Calculated properties

Al₃Co₄Si (Im3̄m) by DFT-HSE06 → density of states within about 0.4 eV of the Fermi level 0.269 states/eV per atom, spin polarisation near the Fermi level 14.78 %, largest spin moment on one atom 0.833 μB
In₃Cd₂NaBa₆ (Immm) by DFT-HSE06 → density of states within about 0.4 eV of the Fermi level 0.685 states/eV per atom